Simulation summary

HSE run on zinc-blende indium monophosphide, [001], [110] shear strain component = +6.75% finished: mean nearest-neighbour distance = 2.529 Å, shortest center-to-vertex distance in the P coordination polyhedron = 2.529 Å, longest P bond length in the first coordination shell = 2.586 Å
HSE run on Y₆As₂Sb₃Bi in No. 12, biaxially strained by -1.5% in the (001) plane finished: density of states N(E) averaged over approximately E_F ± 0.4 eV = 0.096 states/eV per atom